Simulation summary

cadmium mercury telluride (CdHg₇Te₈) (Cm), point defect Se_Te (site 3 of 8), substitution level 1/24 by GGA-PBEsol → energy of substitution -0.1 eV
NbMo₃S₆Se₂ (Pm), point defect Sb_Se (next to 1 Mo and 2 Nb), substitution level 1/4 by r²SCAN (remark: doubtful: it includes the strain energy of another functional's geometry) → energy of substitution 1.9 eV
C15 NbCr2 (Fd-3m), Ru substituting for Cr, 1 in 16 by r²SCAN → energy of substitution -0.5 eV
gold gallium germanide (Au₅Ga₂Ge₂) (C2/m), point defect Cd_Ga, substitution level 1/6 by r²SCAN → energy of substitution -0.1 eV
CuCNS (P63mc), Ca substituting for Cu, 1 in 8 by GGA-PBEsol → energy of substitution -0.7 eV
lead silicide (PbSi₃) (P-4m2), point defect Ga_Pb, substitution level 1/8 by r²SCAN → energy of substitution -0.7 eV
Ca-Mg-Cu compound CaMgCu (P2₁/c), point defect Li_Mg, substitution level 1/8 by SevenNet-0 (machine-learned potential) → energy of substitution 0.1 eV
Lu₂TiSiO₇ (Cm), point defect N_O (site 3 of 5), substitution level 1/21 by r²SCAN → energy of substitution 5.2 eV
magnesium nickel arsenide (Mg₂Ni₃As) (R-3m), point defect Zn_Ni, substitution level 1/12 by GGA-PBEsol → energy of substitution 0.6 eV
Nb-Rh compound NbRh (P4/mmm), point defect Mn_Rh, substitution level 1/16 by HSE (remark: doubtful) → energy of substitution 1.2 eV
Al4P3As (P3m1), Sb substituting for As, 1 in 4 by GGA-PBEsol → energy of substitution 1.1 eV
lanthanum zinc nickel germanide (LaZnNiGe₂) (I-4m2), point defect Au_Zn, substitution level 1/5 by r²SCAN+rVV10 → energy of substitution 0.2 eV
Sr-Au-Cu compound Sr₂AuCu (P2₁/m), point defect Na_Sr (next to 3 Au and 4 Cu), substitution level 1/16 by r²SCAN+SOC (remark: doubtful: it includes the strain energy of another functional's geometry) → energy of substitution 0.7 eV
Zn₂SeTe (Cm), point defect Bi_Te (site 2 of 3), substitution level 1/9 by GGA-PBEsol (remark: doubtful) → energy of substitution 1.9 eV
zinc-blende BeS (F-43m), Si substituting for Be, 1 in 27 by r²SCAN → energy of substitution 5.3 eV
In₃AlAsSb₃ (Amm2), point defect S_As, substitution level 1/4 by GGA-PBEsol → energy of substitution -0.1 eV
Cu3AsS2Se2 (Fmm2), P substituting for As, 1 in 4 by GGA-PBEsol → energy of substitution -0.2 eV
CrIrGa2 (Fm-3m), Al substituting for Ga, 1 in 16 by GGA-PBEsol → energy of substitution -0.6 eV
yttrium silver nickel germanide (Y₂AgNi₃Ge₄) (C222), point defect Al_Ge (site 2 of 3), substitution level 1/12 by HSE (remark: doubtful: it includes the strain energy of another functional's geometry) → energy of substitution -0.3 eV
Sr₂VPO₇ (Cm), point defect Na_Sr, substitution level 1/6 by optB88-vdW (remark: doubtful: it includes the strain energy of another functional's geometry) → energy of substitution 5.2 eV
HfMoAs (P31m), Sn substituting for As (9-fold site), 1 in 9 by GGA-PBEsol → energy of substitution 1.8 eV
gallium monosulfide (R-3m), point defect Ni_S, substitution level 1/14 by vdW-DF2 → energy of substitution 2.5 eV
Th3P4-type La₃Te₄, point defect I_Te, substitution level 1/16 by SevenNet-l3i5 (machine-learned potential) → energy of substitution 0.6 eV
Ba-Pt-Zn compound BaPt₂Zn₂ (I4/mmm), point defect K_Ba, substitution level 1/5 by r²SCAN → energy of substitution 1.8 eV
HMnCl₃, point defect In_Mn in a sheet, substitution level 1/6 by GGA-PBEsol (remark: not the ground state) → energy of substitution 0.6 eV
indium gallium nitride (In₃Ga₅N₈) (Cm), point defect Ge_In (site 2 of 3), substitution level 1/6 by r²SCAN → energy of substitution 0.7 eV
InAlSb2 (R3m), Si substituting for Al (site 2 of 2), 1 in 8 by r²SCAN → energy of substitution 1.7 eV
TiW (R3), Nb substituting for Ti (12-fold site), 1 in 16 by r²SCAN → energy of substitution 0.4 eV
Pb6CdTe7 (I4/mmm), Ga substituting for Pb (site 2 of 3), 1 in 12 by HSE (remark: doubtful: it includes the strain energy of another functional's geometry) → energy of substitution 1.1 eV
Ba2CdAsBi (Cmc21), C substituting for As, 1 in 6 by PET-OMat-S (machine-learned potential) → energy of substitution 4.6 eV
yttrium indium selenide (YInSe₂) (R-3m), point defect Sn_Y, substitution level 1/7 by r²SCAN → energy of substitution 4.7 eV
Mg-Nb-Rh compound Mg₄NbRh₅ (P4/mmm), vanadium-for-Nb substitution, substitution level 1/4 by SevenNet-0 (machine-learned potential) → energy of substitution 0.4 eV